Simulation summary

At the RPA+rSE@PBEsol//r²SCAN+rVV10 level, SiCl4 on non-crystalline HfO2 with 6.7 F per nm² (non-dissociative adsorption, θ = 0.84 nm⁻²) (remark: not checked against measurements; one small patch, and a learned potential made the glass; the surface is metastable, as it has a lower form; at best metastable, as a reacted form is lower in r2SCAN+rVV10) shows an adsorption energy (negative if bound) of -0.75 eV.